DFT results

Calculations on LiBrO4·3H2O (P63mc) with HSE06 yield a calculated bandgap of 5.60 eV.

With HSE06, we obtain for TiSn₂O₆ (P4₂/mnm, no. 136) a calculated Eg (direct) of 3.54 eV.

With the RPA on formation and cohesion (on r2SCAN's orbitals), we obtain for beta1-Ni₃Si a formation energy in the random phase approximation of -0.38 eV atom⁻¹ and an E_coh (RPA) of 4.69 eV atom⁻¹. As measured, it has a formation enthalpy of -149 kJ/mol, or -0.386 eV/atom (298 K).

With r2SCAN, we obtain for Hf₅Ga₃ (I4/mcm, no. 140) a ρ of 11.75 g/cm³, a formation energy with respect to competing phases of 68 meV per atom, an E_coh of 5.49 eV atom⁻¹ and a DOS at EF of 0.58 per eV per atom.